DFT results

TlAgSnFCl5 (Imm2)
functional: hybrid DFT (HSE06)
remark: doubtful: it includes the strain energy of another functional's geometry
energy of mixing from Tl2SnFCl5 and Ag2SnFCl5 in the I4mm structure: 5.199 meV/atom